First-principles data

Compound  Space group  Theory  Remark  Formation energy per atom [eV/atom]
ZrHfCl6  P-31m  PET-MAD-S 1.6 (machine-learned potential)  doubtful: it includes the strain energy of another functional's geometry  -2.03
orthorhombic RuMo2W3  Amm2, #38  MACE-MPA-0 (machine-learned potential)  -  0.11
PtCuSn2  P-3m1  LDA  -  -0.36
monoclinic ordered Ba0.5Sr1.5OI2  Cm, #8  GGA-PBE  -  -2.24
monoclinic IrWO4  P21/c, #14  GGA-PBE  -  -1.32
tetragonal Ni6PtPdCo6Fe2  I-42m, #121  PET-OMat-S (machine-learned potential)  -  -0.02
Hf6ZrInN8  Fm-3m  TPSS  doubtful: it includes the strain energy of another functional's geometry  -1.50
monoclinic ZrHf2S2Se4  Cm, #8  r²SCAN+rVV10  doubtful: it includes the strain energy of another functional's geometry  -1.66